Relaxed structures from a DFT study of the aqueous cleavage of the Si-Si bond of Si(OH)F-Si on an edge of a ten-atom cage cut from silicon and capped with H, as on a (100) face (a cluster model of silicon) by HF with H3O⁺; 3 further explicit waters, its parts already together

They can include metastable forms and fragments. Learned potentials proposed many of the starting structures.

The reactants' complex (2 F, 25 H, 5 O and 10 Si atoms, charge +1, singlet), relaxed in B3LYP-D4 in a continuum of water:
42
pbc="F F F"
O -0.592 1.46 -0.687
Si 0.429 0.427 0.094
F 1.461 1.362 0.984
Si -0.74 -0.968 1.577
Si -2.29 -2.119 0.241
Si -1.152 -3.321 -1.426
Si 0.326 -4.835 -0.407
Si 1.899 -3.672 0.893
Si 0.782 -2.457 2.564
Si 3.126 -2.212 -0.479
Si 1.667 -0.71 -1.54
Si 0.072 -1.872 -2.814
F -0.275 5.316 -1.143
O -1.171 4.586 1.145
O 0.755 3.647 2.498
O -2.673 2.488 0.674
O 0.093 3.364 -2.436
H -1.396 1.806 -0.215
H -1.429 -0.128 2.598
H -3.228 -1.141 -0.374
H -3.082 -3.062 1.078
H -2.143 -4.068 -2.254
H 1.029 -5.63 -1.451
H -0.436 -5.778 0.457
H 2.835 -4.639 1.536
H 1.761 -1.695 3.387
H 0.05 -3.393 3.46
H 4.119 -1.457 0.334
H 3.864 -2.992 -1.51
H 2.406 0.279 -2.375
H 0.756 -2.665 -3.873
H -0.837 -0.897 -3.475
H -0.083 4.446 -1.741
H -0.826 4.888 0.247
H -0.366 4.222 1.693
H -1.801 3.811 0.985
H 1.116 2.873 2.026
H 1.496 4.269 2.584
H -2.923 1.973 1.46
H -3.497 2.639 0.183
H -0.132 2.6 -1.837
H 1.032 3.258 -2.666

The products' complex (2 F, 25 H, 5 O and 10 Si atoms, charge +1, singlet), relaxed in B3LYP-D4 in a continuum of water:
42
pbc="F F F"
O 1.643 -1.378 1.885
Si 2.412 -0.01 2.29
F 3.908 -0.208 1.714
Si 1.453 1.969 1.538
Si 1.913 2.072 -0.774
Si 0.122 2.702 -2.167
Si -1.547 3.828 -0.96
Si -2.415 2.428 0.711
Si -0.769 1.982 2.331
Si -3.121 0.365 -0.158
Si -1.295 -0.638 -1.234
Si -0.728 0.709 -3.067
F 2.619 0.011 3.894
O 1.814 -3.153 -0.016
O -0.581 -4.108 0.357
O -0.713 -2.223 2.437
O 2.19 -2.082 -2.305
H -0.145 -0.636 -0.292
H 2.191 3.08 2.2
H 3.046 3.024 -0.932
H 2.402 0.73 -1.197
H 0.653 3.585 -3.245
H -0.979 5.054 -0.334
H -2.634 4.244 -1.888
H -3.556 3.105 1.394
H -1.042 0.661 2.96
H -0.824 3.012 3.404
H -4.233 0.554 -1.129
H -3.617 -0.483 0.962
H -1.579 -2.046 -1.624
H 0.312 0.064 -3.915
H -1.93 0.962 -3.907
H -0.61 -5.045 0.615
H 1.926 -2.715 -0.942
H 1.851 -2.43 0.688
H 0.887 -3.562 0.052
H -0.834 -2.882 1.718
H -1.194 -4.025 -0.393
H 0.688 -1.62 2.159
H -1.419 -1.568 2.318
H 2.274 -1.117 -2.218
H 1.46 -2.214 -2.932

The reactants' complex (2 F, 25 H, 5 O and 10 Si atoms, charge +1, singlet), relaxed in B3LYP-D4 in a continuum of water:
42
pbc="F F F"
O -0.902 1.003 -1.976
Si -0.446 -0.364 -1.036
F -1.293 -1.54 -1.787
Si 1.88 -0.504 -1.307
Si 2.569 1.73 -1.037
Si 1.884 2.525 1.066
Si 2.908 1.202 2.716
Si 2.206 -1.029 2.486
Si 2.902 -1.782 0.374
Si -0.117 -1.052 2.813
Si -1.178 0.186 1.127
Si -0.448 2.414 1.351
F -0.033 -2.962 0.262
O -2.287 -3.694 0.799
O -3.927 -2.223 -0.758
O 0.008 1.542 -4.222
O -3.095 2.151 -1.726
H -0.497 1.215 -2.937
H 2.19 -1.002 -2.676
H 4.055 1.796 -1.111
H 2.011 2.572 -2.13
H 2.322 3.944 1.213
H 2.539 1.711 4.066
H 4.388 1.29 2.576
H 2.857 -1.859 3.542
H 2.703 -3.239 0.18
H 4.364 -1.508 0.267
H -0.389 -0.324 4.086
H -0.673 -2.42 2.957
H -2.663 0.101 1.194
H -0.783 2.904 2.716
H -1.14 3.286 0.363
H -2.944 -3.171 0.262
H -1.841 1.486 -1.862
H -2.479 -3.486 1.727
H -0.971 -3.265 0.485
H -3.284 -1.928 -1.425
H -4.582 -2.74 -1.253
H 0.127 0.747 -4.768
H 0.893 1.94 -4.149
H -3.042 2.814 -1.017
H -3.793 1.533 -1.45

An intermediate (2 F, 25 H, 5 O and 10 Si atoms, charge +1, singlet), relaxed in B3LYP-D4 in a continuum of water:
42
pbc="F F F"
O -0.256 1.819 2.057
Si -0.353 1.27 0.433
F 1.107 0.246 0.853
Si -1.586 -0.648 -0.163
Si -0.149 -2.259 -1.081
Si 1.053 -1.315 -2.866
Si -0.494 -0.665 -4.511
Si -1.955 0.952 -3.634
Si -3.112 -0.012 -1.828
Si -0.674 2.824 -3.015
Si 0.863 2.214 -1.35
Si 2.294 0.581 -2.238
F -1.711 2.336 0.185
O 1.703 -1.593 2.445
O 2.487 -0.125 4.471
O -0.679 -2.037 3.45
O -0.087 0.458 4.163
H -0.908 2.514 2.244
H -2.323 -1.235 1
H -0.926 -3.417 -1.612
H 0.786 -2.794 -0.054
H 1.972 -2.342 -3.442
H -1.267 -1.852 -4.975
H 0.225 -0.109 -5.693
H -2.934 1.348 -4.691
H -3.86 -1.195 -2.346
H -4.12 0.945 -1.293
H -1.564 3.923 -2.546
H 0.025 3.317 -4.237
H 1.657 3.409 -0.931
H 2.987 1.088 -3.458
H 3.353 0.202 -1.261
H -0.435 -0.462 3.959
H -1.404 -2.162 2.814
H 2.137 -1.112 3.22
H 1.478 -0.867 1.767
H 3.139 0.571 4.279
H 2.779 -0.544 5.298
H 0.81 -1.914 2.792
H -0.804 -2.711 4.139
H 0.886 0.336 4.38
H -0.14 1.013 3.276

An intermediate (2 F, 25 H, 5 O and 10 Si atoms, charge +1, singlet), relaxed in B3LYP-D4 in a continuum of water:
42
pbc="F F F"
O 0.109 0.659 -2.186
Si 1.673 0.946 -1.859
F 2.498 -0.289 -2.527
Si 2.29 1.223 0.364
Si 1.651 3.357 1.135
Si -0.231 3.405 2.537
Si -0.051 1.642 4.074
Si -0.3 -0.385 2.92
Si 1.597 -0.68 1.57
Si -2.259 -0.347 1.626
Si -2.108 1.271 -0.071
Si -2.197 3.201 1.269
F 2.165 2.195 -2.762
O -1.751 -2.879 -1.377
O -0.837 -1.412 -3.368
O 1.441 -2.73 -3.498
O 0.603 -3.918 -1.382
H -0.632 0.92 -1.451
H 3.781 1.198 0.287
H 1.45 4.228 -0.057
H 2.835 3.885 1.872
H -0.172 4.706 3.272
H -1.121 1.765 5.105
H 1.259 1.687 4.785
H -0.299 -1.517 3.897
H 1.39 -1.781 0.587
H 2.754 -1.071 2.426
H -3.404 -0.261 2.586
H -2.373 -1.733 1.057
H -3.536 1.24 -0.579
H -3.336 3.297 2.237
H -2.282 4.447 0.444
H -0.014 -1.949 -3.59
H 1.107 -3.624 -0.598
H -2.48 -3.499 -1.552
H -1.989 -2.407 -0.555
H -1.3 -1.928 -2.634
H -0.483 -0.552 -2.936
H 1.79 -3.257 -4.237
H 2.091 -2.025 -3.317
H 1.022 -3.484 -2.213
H -0.351 -3.545 -1.301

An intermediate (2 F, 25 H, 5 O and 10 Si atoms, charge +1, singlet), relaxed in B3LYP-D4 in a continuum of water:
42
pbc="F F F"
O 0.229 1.072 2.068
Si -0.883 -0.308 0.97
F -1.988 -1.326 0.127
Si 0.056 0.617 -0.979
Si 0.062 -1.146 -2.531
Si 1.243 -2.979 -1.652
Si 3.453 -2.297 -1.243
Si 3.472 -0.546 0.323
Si 2.278 1.26 -0.589
Si 2.547 -1.351 2.328
Si 0.337 -2.051 1.962
Si 0.337 -3.775 0.367
F -2.157 0.413 1.765
O -0.318 3.54 1.441
O -3.901 1.833 0.228
O -3.883 -0.041 -1.455
O -2.403 3.816 -0.429
H 0.144 1.005 3.034
H -0.757 1.753 -1.497
H 0.743 -0.716 -3.785
H -1.329 -1.539 -2.886
H 1.247 -4.086 -2.654
H 4.249 -3.446 -0.726
H 4.085 -1.842 -2.514
H 4.882 -0.125 0.572
H 2.354 2.452 0.298
H 2.916 1.623 -1.886
H 3.362 -2.516 2.776
H 2.61 -0.319 3.398
H -0.306 -2.497 3.232
H 1.184 -4.905 0.842
H -1.04 -4.296 0.156
H -3.399 1.411 0.962
H -1.034 3.647 0.774
H 0.014 2.037 1.841
H 0.467 3.941 1.036
H -3.919 1.11 -0.534
H -3.337 2.632 -0.079
H -3.472 0.192 -2.303
H -3.254 -0.657 -1.024
H -2.041 3.732 -1.328
H -2.85 4.679 -0.407
